Calculated properties

With r2SCAN on HSE06 geometries, we obtain for Al on Hf's site next to Ti on Hf's site in HfO2 (Pca21) (charge 0, spin 1/2, about C1 symmetry, nucleus: Hf with 7 O at 2.06 to 2.32 Å, 3.54 Å from the atom with the most spin) (remark: a lower, rearranged state exists; the electron may be partly the host's own) a site spin magnetisation (Voronoi-cell integration) of -0.001 electrons.
Calculations on Ni(CH₃CH(CH₃)NCHCHNC(CH₃)CH₃)* → Ni* + CH₃CH(CH₃)NCHCHNC(CH₃)CH₃* on Ni(111) with optB88-vdW//rev-vdW-DF2 (remark: the same calculation in rev-vdW-DF2 missed its lab check; DFT didn't follow the whole path) yield an activation energy (E_a) relative to the adsorbed reactant state of 0.77 eV.
Calculations on an I atom (bonded to 3 La of the surface) of reacted SiH2I2 (split into H2ISi (on La and O) and I (on La)) on clean hexagonal La₂O₃(0001) (coverage 0.83 per nm²) with r2SCAN+rVV10 (remark: other products may be lower) yield a d_min(I_ads–La_surf) of 3.50 Å, a distance from I to the farthest surface La atom bonded to it of 3.54 Å and a height above the topmost non-hydrogen atom of the adsorbate-free surface of 2.1 Å.
Calculations on an N vacancy with added 2 H near the interface of Si3N4 on the polar faces of GaN (1.4 Å into the amorphous Si3N4 from interface 2, the N face, (000-1), of GaN against Si3N4) with HSE (remark: one site in one model; shallow levels aren't counted; the passivant doesn't stay bonded at the defect) yield a charge state with minimum formation energy at the GaN VBM of 3 e and a lowest-energy charge state with the Fermi level at the GaN CBM of 1 e.
Calculations on interstitial argon in ordered Mg₀.₅Zn₀.₅Se (P4̄m2) (an ordered alloy, in the growth that favours it most, with chemical potentials relative to the elements of 0 eV for Ar) with r2SCAN+rVV10 with HSE06 band edges (remark: a lower state may be missing; not checked against measurements) yield an E_f(q = +2, E_F = E_VBM) of 1.62 eV, an E_f(q = +1, E_F = E_VBM) of 2.39 eV, an E_f(q = 0, E_F = E_VBM) of 2.95 eV, an E_f(q = -1, E_F = E_VBM) of 6.37 eV and a defect formation energy at mid-gap of 2.95 eV.
With r2SCAN+rVV10, we obtain for tetragonal-phase (P4mm) PbTiO₃(001) with RuO₂-terminated SrRuO₃(001) top and bottom contacts shorted together (17 cation planes thick, ending in PbO, cubic perovskite SrRuO3 strained to fit the film, abrupt single-domain model, with Ca in place of all the outermost cations at its top interface, polarized away from the top interface) (remark: not checked against measurements) an ε_zz at the film center (relative to bulk at the same in-plane lattice) of -3.0 % and a bulk ⟨Δz⟩ (mean out-of-plane polar cation–anion offset) of 0.41 Å.
Calculations on layered hexagonal phase of AlN containing strontium at 12.5% and silicon at 12.5% of the cation sites, constrained to stay flat (stress-free, one quasi-random Al36Sr6Si6N48 cell) with r2SCAN+rVV10 yield an Al effective coordination number of 4.1, a mean bond length at Al sites of 1.937 Å, a Si effective coordination number of 4.3, a mean bond length at Si sites of 1.847 Å, a Sr effective coordination number of 4.8 and a mean bond length at Sr sites of 2.342 Å.
Calculations on the reaction O-Ga(NMe2)2* + NH3 → O-Ga(NH2)(NMe2)* + HNMe2 (co-reactant's ligand exchange; following O-H* + Ga(NMe2)3 → O-Ga(NMe2)2* + HNMe2; the grafted Ga is bonded to one O and one OH of the surface) on α-cristobalite SiO₂(101) surface with 4.9 single silanol groups/nm² (1.63 nm² cell) with rev-vdW-DF2//r2SCAN+rVV10 (remark: not checked against measurements) yield an E(separated products) − E(separated reactants) of 0.50 eV, a ΔE_rxn (separated reactants → separated products, best site found) of 0.04 eV, an energy of reaction with all products still adsorbed, relative to the isolated reactants of -0.83 eV and a desorption energy E_des of the gaseous product of 1.34 eV.
Calculations on a MoS₂ multilayer of 6 layers in the AbA BcB AbA CaC AbA BcB stacking order (sites lettered from the bottom, anions in capitals) with HSE06 on r2SCAN+rVV10 geometries (remark: not checked against measurements) yield a calculated E_gap of 1.47 eV.
Calculations on an In atom (bonded to 6 O at 2.08 to 2.31 Å) in amorphous In-Ga-Zn-O (In:Ga:Zn = 3:1:1) (defect-free, quenched sample 8) with HSE06 on r2SCAN geometries (remark: such values missed their lab check, which had only other elements; a learned potential made the glass) yield a C_Q(¹¹⁵In) of -205 MHz.
Calculations on gaseous SiFClBr2 (name: dibromochlorofluorosilane) with binary-encounter-Bethe (BEB) theory on G0W0 levels//ωB97X-D3(BJ) (remark: not checked against measurements) yield an electron kinetic energy at the ionisation cross-section peak (E_peak) of 70 eV.
With r2SCAN+rVV10, we obtain for V_O + N near the interface of amorphous Al₂O₃ on single-layer WSe₂ (1.7 Å into the amorphous Al2O3 from interface 1) (remark: one site in one model; one charge is only metastable; the same calculation in HSE06 missed its lab check) a CTL (+1/0) referenced to the VBM of single-layer WSe₂ of -0.72 eV and a CTL (0/-1) referenced to the VBM of single-layer WSe₂ of -0.38 eV.
Calculations on the reactant complex of the gas-phase protolysis TaF4I + HI → TaF3I2 + HF (singlet) with ωB97X-D3(BJ) yield an entropy relative to the separated reactants at 298 K and 1 bar of -130.9 J/(mol K) and a net charge of the first reactant fragment from Hirshfeld population analysis of -0.26 e.
Calculations on a tantalum atom occupying a hafnium lattice site complexed with interstitial hydrogen in ordered Hf₀.₅Zr₀.₅O₂ (Pc) (polar orthorhombic phase, Hf and Zr in alternate (001) planes, charge -1, spin 1/2, about C1 symmetry, nucleus: O with 1 Hf at 2.09 Å, 1 H at 2.10 Å, 2 Zr at 2.10 to 2.43 Å and 1 Ta at 2.20 Å, 2.2 Å from the atom with the most spin) with PBEsol on HSE06 geometries yield an a_iso(¹⁷O) of 0.33 MHz, an anisotropic ¹⁷O hyperfine coupling constant b (A∥ = a + 2b) of -3.83 MHz, a quadrupolar coupling constant χ of oxygen-17 of -1.58 MHz and a site spin magnetisation (Voronoi-cell integration) of 0.042 electrons.
With PBEsol on r2SCAN+rVV10 geometries, we obtain for an MFM capacitor at 0 V (ferroelectric: Pca21 Hf₀.₅Zr₀.₅O₂ (001), both electrodes: Si-terminated CoSi₂ (001)) (8 cation planes thick, ordered alloy, fluorite-type CoSi2 strained to fit the film, abrupt single-domain model, polarization counted from cubic fluorite, with 1/2 O added for each outermost cation at its top interface) (remark: not checked against measurements; the electrode is strained by up to 5.1%) a difference in average electron barrier height of the two interfaces (polarization up minus down) of -0.78 eV and an energy difference between the two polarisation directions (upward minus downward) of 0.00 J/m^2.
With HSE, we obtain for In occupying a lattice site of Si with additional H near the interface between a film of Si₃N₄ and its Si(001) substrate (3.9 Å into the Si from interface 1) (remark: one site in one model; not checked against measurements) an energy of passivation with H₂ molecules as the source or sink of atoms (E_F midway between the Si VBM and CBM, negative if exothermic) of -0.52 eV.